Ca2ZnN2(001) [I4/mmm]/Cu2HgSiTe4(110) [I-42m] junction; r2SCAN+rVV10 with HSE06 band edges; valence offset (film less substrate) 0.268 eV; conduction offset (film less substrate) 1.17 eV
ZrO2(110) [Fm-3m]/CuGaS2(110) [I-42d] junction; r2SCAN+rVV10 with HSE06 band edges; valence offset (film less substrate) -2.55 eV; conduction offset (film less substrate) 0.263 eV